Computed values

W in Im-3m, H migration by the interstitial mechanism, no tunneling, under 1 bar of H2, as if the solution stayed dilute and no compound formed
functional: RPBE + harmonic transition-state theory on rescaled r²SCAN geometries and vibrations
remark: the same calculation in r2SCAN missed its lab check on activation energies
log10 of the permeability in atoms/(m s) (100 °C): 1.4
log10 of the permeability in atoms/(m s) (400 °C): 9.3
log10 of the permeability in atoms/(m s) (800 °C): 13.0

Al3Sc in Pm-3m, O migration by the interstitial mechanism, under 1 bar of O2, as if the solution stayed dilute and no compound formed
functional: r²SCAN + harmonic transition-state theory
remark: not checked against measurements; beyond the dilute limit, so only a formal value
log10 of the permeability in atoms/(m s) (100 °C): 51.5
log10 of the permeability in atoms/(m s) (400 °C): 36.7
log10 of the permeability in atoms/(m s) (800 °C): 29.7

cubic Mo₃Si in Pm3̄n, diffusion of interstitial H, H₂ pressure of 1 bar, dilute-solution approximation, neglecting tunneling and compound formation
functional: r²SCAN + harmonic transition-state theory
remark: not checked against measurements
log10 of the permeability in atoms/(m s) (100 °C): 0.0
log10 of the permeability in atoms/(m s) (400 °C): 8.5
log10 of the permeability in atoms/(m s) (800 °C): 12.4

cubic ZrN in Fm3̄m, diffusion of interstitial Cl, at rest Cl takes a site of N and pushes that atom out, under 1 bar each of HCl and H2, as if the solution stayed dilute and no compound formed
functional: r²SCAN+rVV10 + harmonic transition-state theory on rescaled r²SCAN geometries and vibrations
remark: not checked against measurements; the small cell strains the interstitial, raising its energy; the small cell strains the saddle, raising its energy
log10 of the permeability in atoms/(m s) (100 °C): -111.5
log10 of the permeability in atoms/(m s) (400 °C): -54.2
log10 of the permeability in atoms/(m s) (800 °C): -27.6

cubic Rh in Fm3̄m, diffusion of interstitial Ar, exposed to argon at 1 bar, assuming the solute remains dilute and no compound precipitates
functional: r²SCAN+rVV10 + harmonic transition-state theory on rescaled r²SCAN geometries and vibrations
remark: not checked against measurements; the small cell strains the interstitial, raising its energy; the small cell strains the saddle, raising its energy
log10 of the permeability in atoms/(m s) (100 °C): -162.2
log10 of the permeability in atoms/(m s) (400 °C): -83.1
log10 of the permeability in atoms/(m s) (800 °C): -46.3

cubic Mo in Im3̄m, diffusion of interstitial Br, at 1 bar Br₂, assuming a dilute solution and no compound formation
functional: RPBE + harmonic transition-state theory on rescaled r²SCAN geometries and vibrations
remark: not checked against measurements; the small cell strains the interstitial, raising its energy; the small cell strains the saddle, raising its energy; rough, as the barrier is comparable to kT
log10 of the permeability in atoms/(m s) (100 °C): -99.1
log10 of the permeability in atoms/(m s) (400 °C): -47.4
log10 of the permeability in atoms/(m s) (800 °C): -23.4

cubic PtAl₂ in Fm3̄m, diffusion of interstitial O, at 1 bar O₂, assuming a dilute solution and no compound formation
functional: PBEsol + harmonic transition-state theory on rescaled r²SCAN geometries and vibrations
remark: not checked against measurements; a lower, broken-up form of the interstitial isn't counted; beyond the dilute limit, so only a formal value
log10 of the permeability in atoms/(m s) (100 °C): 36.6
log10 of the permeability in atoms/(m s) (400 °C): 28.3
log10 of the permeability in atoms/(m s) (800 °C): 24.5

cubic OsAl in Pm3̄m, diffusion of interstitial Cl, at 1 bar Cl₂, assuming a dilute solution and no compound formation
functional: RPBE + harmonic transition-state theory on rescaled r²SCAN geometries and vibrations
remark: not checked against measurements; the small cell strains the saddle, raising its energy; the barrier differs much at the rougher settings that chose the path
log10 of the permeability in atoms/(m s) (100 °C): -76.8
log10 of the permeability in atoms/(m s) (400 °C): -34.7
log10 of the permeability in atoms/(m s) (800 °C): -15.1

Ir in Fm-3m, H migration by the interstitial mechanism, no tunneling, under 1 bar of H2, as if the solution stayed dilute and no compound formed
functional: r²SCAN + harmonic transition-state theory
remark: this method missed its lab check on activation energies
log10 of the permeability in atoms/(m s) (100 °C): 0.1
log10 of the permeability in atoms/(m s) (400 °C): 8.7
log10 of the permeability in atoms/(m s) (800 °C): 12.7

cubic RuAl in Pm3̄m, diffusion of interstitial H, H₂ pressure of 1 bar, dilute-solution approximation, neglecting tunneling and compound formation
functional: RPBE + harmonic transition-state theory on rescaled r²SCAN geometries and vibrations
remark: not checked against measurements
log10 of the permeability in atoms/(m s) (100 °C): 9.9
log10 of the permeability in atoms/(m s) (400 °C): 14.1
log10 of the permeability in atoms/(m s) (800 °C): 16.1

orthorhombic TiSi₂ in Fddd, diffusion of interstitial B, a < b < c setting, along [010], where transport is fastest, in 1 bar B₂H₆ + 1 bar H₂, extrapolated from the dilute limit with compound formation ignored
functional: r²SCAN + harmonic transition-state theory
remark: not checked against measurements
log10 of the permeability in atoms/(m s) (100 °C): -2.3

cubic IrAl in Pm3̄m, diffusion of interstitial F, at 1 bar F₂, assuming a dilute solution and no compound formation
functional: PBEsol + harmonic transition-state theory on rescaled r²SCAN geometries and vibrations
remark: not checked against measurements; the real crystal is probably full of vacancies, unlike this ideal one
log10 of the permeability in atoms/(m s) (100 °C): -13.7
log10 of the permeability in atoms/(m s) (400 °C): 0.5
log10 of the permeability in atoms/(m s) (800 °C): 7.2

Ta2N in P-31m, O migration by the interstitial mechanism, in the fastest direction, within the (001) plane, under 1 bar each of H2O and H2, as if the solution stayed dilute and no compound formed
functional: r²SCAN + harmonic transition-state theory
remark: not checked against measurements
log10 of the permeability in atoms/(m s) (100 °C): -4.1
log10 of the permeability in atoms/(m s) (400 °C): 6.5
log10 of the permeability in atoms/(m s) (800 °C): 11.6

cubic Ni₃Si in Pm3̄m, diffusion of interstitial N, at 1 bar N₂, assuming a dilute solution and no compound formation
functional: r²SCAN+rVV10 + harmonic transition-state theory on rescaled r²SCAN geometries and vibrations
remark: not checked against measurements; reaching this path from the most stable site may cost more
log10 of the permeability in atoms/(m s) (100 °C): -24.0
log10 of the permeability in atoms/(m s) (400 °C): -5.2
log10 of the permeability in atoms/(m s) (800 °C): 3.5

tetragonal CuAl₂ in I4/mcm, diffusion of interstitial N, parallel to [001], where diffusion is fastest, NH₃ and H₂ partial pressures of 1 bar each, dilute-solution approximation, ignoring compound formation
functional: r²SCAN + harmonic transition-state theory
remark: not checked against measurements; beyond the dilute limit, so only a formal value
log10 of the permeability in atoms/(m s) (100 °C): 10.6
log10 of the permeability in atoms/(m s) (400 °C): 16.5
log10 of the permeability in atoms/(m s) (800 °C): 19.4

tetragonal Ru₂Al₃ in I4/mmm, diffusion of interstitial F, fastest diffusion direction, in the (001) plane, p(HF) = p(H₂) = 1 bar, assuming a dilute solution and no compound formation
functional: r²SCAN+rVV10 + harmonic transition-state theory on rescaled r²SCAN geometries and vibrations
remark: not checked against measurements; the barrier differs much at the rougher settings that chose the path
log10 of the permeability in atoms/(m s) (100 °C): -23.2
log10 of the permeability in atoms/(m s) (400 °C): -5.1
log10 of the permeability in atoms/(m s) (800 °C): 3.5